Calculations on the reaction O(surface) + 2 HCl(g) → 2 Cl(surface) + H2O(g) on initially bare (0001) surface of α-Al2O3 after O → 2 Cl exchange at 7.3 O sites per nm² (1.37 nm² slab cell) with (RPA+rSE)@PBEsol//r²SCAN+rVV10 (remark: not checked against measurements; a rebuilt layer, which a real surface needn't reach) yield a mean reaction energy (from zero up to this coverage) of -0.37 eV.

Calculations on one Ar atom in methylated silica glass (SiCOH) with three Si atoms for every two methyl groups (simulation cell Si27C18O45H54) (at the TS, bottleneck of one cell, d(center–nearest atom) = 1.54 Å in the unperturbed host, guest–host d_min = 2.60 Å for Ar···H) with r²SCAN+rVV10 (remark: the glass is a bond-switching model) yield a Bader charge of Ar of -0.01 e, a largest displacement of an atom of the glass of 1.44 Å and a strain energy of the glass of 0.31 eV.

Calculations on the (010) 180° DW in polar Pca21-phase HfO2 (with the tetragonal pattern reversed and the polar layers shifted by half a cell, strained across the polar axis by 0% along a and -3% along b) with r²SCAN (remark: not checked against measurements) yield a wall energy of 460.2 mJ/m², a barrier for the whole wall to move one step (with oxygen staying in its cation tetrahedron) of 370.5 mJ/m² and a change in polarization across the wall (with oxygen staying in its cation tetrahedron) of 114.9 μC/cm².

Calculations on the gas-phase abstraction Ni(tmeda)Cl2 + SiH3 → Ni(tmeda)Cl + SiH3Cl (tmeda: tetramethylethylenediamine) with ωB97X-D3(BJ) (ωB97X-V for some structures) yield an activation entropy at 298 K and 1 bar (from separated reactants, doublet path) of -167.3 J/(mol K) and a zero-point contribution to the activation enthalpy (from separated reactants, doublet path) of 6.1 kJ/mol.

Calculations on outward diffusion of H at the Al/Sc-terminated Al3Sc(111) surface (1.1 H atoms/nm², from its most stable site up to 2.15 Å deep to that on the surface) with rev-vdW-DF2 (remark: not checked against measurements) yield an overall barrier (without zero-point energy) of 0.02 eV, a zero-point correction to the barrier of -0.03 eV and a rate prefactor (300 °C) of 9.5e+12 s⁻¹.

With rev-vdW-DF2, we obtain for HCHO(a) → HCO(a) + H(a) on the Cu(111) facet (remark: not checked against measurements) a reaction energy (each species adsorbed separately) of 0.26 eV.

With RPBE + defect scattering theory, we obtain for the F_{i} defect in Ir (Fm-3m) a residual resistivity in the dilute limit of 5.32 μΩ cm per at.%.

With GGA-PBEsol, we obtain for a 6-atom Fe cluster on bare TiN(111), ending in Ti (lowest flat-lying form) (remark: the slab's magnetism may be an artefact; its magnetic state differs between methods) a shortest Fe-Fe distance within the cluster of 2.35 Å, a shortest distance to a surface Ti atom of 2.36 Å, a net Bader charge on the cluster of -3.08 e, a net Hirshfeld spin moment on the cluster of 12.9 μB and an adhesion energy against the free cluster frozen in this shape (positive if bound) of 16.03 eV.

Calculations on the Li–Rh pair (neutral atoms, isolated) (unrestricted formalism, lowest electronic state obtained) with scalar-relativistic r²SCAN yield a net number of unpaired spins (1.4 Å apart) of 0.00, a net number of unpaired spins (1.5 Å apart) of 2, a net number of unpaired spins (1.6 Å apart) of 2, a net number of unpaired spins (1.8 Å apart) of 2 and a net number of unpaired spins (2 Å apart) of 2.

Calculations on individual Ir atom on a free-standing 1H-MoSe2 membrane with a single-atom Mo vacancy with HSE06+rVV10 on r²SCAN+rVV10 geometries (remark: not checked against measurements; leaving the opening costs more) yield a barrier to pass through the sheet from its deepest site of 5.15 eV.

With RPBE ΔSCF on r²SCAN+rVV10 geometries, we obtain for an N atom (in C2CoNO3; bonded to O and Co) of reacted Co(CO)3(NO) (split into C2CoNO3 (on Co and Si) and CO (on Co)) on clean Si-Co-Si trilayer-terminated CoSi2(111) (coverage 0.91 × 10¹⁴ cm⁻²) (remark: its lab check passed, but had no case like this; other products may be lower) a core-level N 1s binding energy (from the Fermi level, calibrated to one measured line) of 400.31 eV.

With LAK + defect scattering theory, we obtain for off-center O on Ti's site in Ti5Si3 (P63/mcm) (the 4d Ti site) (remark: not checked against measurements; only the initial slope, as a whole at.% may add far less) a residual resistivity in the dilute limit (averaged over directions) of 122 μΩ cm per at.%.

Calculations on Ca-doped polar orthorhombic Hf0.5Zr0.5O2 (Pca2₁) with Ca on 3.12% of cation sites and charge-compensating vacancies on 1.56% of O sites ((001)-oriented film, ε = +3% (biaxial), one Zr16Hf15CaO63 special quasirandom structure, monodomain, x1 along the long cell axis, x3 along P referenced to fluorite) with r²SCAN+rVV10 (remark: not checked against measurements) yield a piezoelectric constant d33,f of a clamped film (along its normal) of -7.76 pm/V.

Calculations on Sb_N at the (111) intrinsic stacking fault in BN (F-43m) (charge state 0) with HSE06 on r²SCAN geometries (remark: not checked against measurements) yield a segregation energy (on the site nearest the fault plane, negative if bound) of -0.386 eV.

With r²SCAN+rVV10//rev-vdW-DF2, we obtain for Rh(cyclo[CCHCHCHCH]) on the Rh(211) surface (remark: the same calculation in rev-vdW-DF2 missed its lab check; the slab's lower magnetic state isn't used) a formation energy (against Rh(s), CH4(g) and H2(g)) of 4.97 eV.

With scalar-relativistic CCSD(T), we obtain for the Be–Kr pair (neutral atoms, isolated) (pair energy minus the sum of the isolated-atom energies, lowest state found) (remark: not checked against measurements) an interaction energy (0.8 Å apart) of 89.79 eV, an interaction energy (0.9 Å apart) of 61.22 eV, an interaction energy (1 Å apart) of 41.76 eV, an interaction energy (1.1 Å apart) of 28.38 eV, an interaction energy (1.2 Å apart) of 19.30 eV and an interaction energy (1.3 Å apart) of 13.22 eV.